r²SCAN run on InGaZnO4 (amorphous), In atom (bonded to 5 O; to 6 O without the defect; 2.32 Å from the defect) at an O vacancy (charge +2; the missing O was bonded to 2 In and 2 Ga; nearest metals Ga at 2.2 Å, In at 2.3 Å, Ga at 2.3 Å, In at 2.7 Å and Zn at 3.0 Å) (remark: not checked against measurements; a learned potential made the glass; includes a lasting rearrangement of the glass; without the cell's charged background, about 0.2 eV higher per unit of positive charge; with the core hole its sign may differ) finished: initial-state In 1s binding-energy shift (relative to its element's mean in the defect-free film) = 0.41 eV, initial-state In 1s binding-energy shift (relative to the same atom without the defect) = 0.38 eV